Simulation summary

Compound & Case & Theory & Remark & Calculated E$_{gap}$ [eV] \\
\hline
double-layer MoSSe with AbA BcB stacking order and Se-terminated outer surfaces (planes Se, Mo, S, S, Mo, Se) & at +2% biaxial strain, sites lettered from the bottom, anions in capitals & HSE06 on r2SCAN+rVV10 geometries & not checked against measurements & 1.0 \\
perovskite SrHfO$_{3}$ supercell of 8 formula units with 1 Hf replaced by In and 1 H added interstitially & lowest arrangement found, stress-free, space group P1 & DD-PBE0 on r2SCAN+rVV10 geometries & not checked against measurements & 6.2 \\